Calculated properties

PBE+D3(BJ) predicts that monoclinic InS2Se2Ta (Pm) (+1% biaxial strain parallel to (100)) has a V/N of 23.8 Å³ per atom.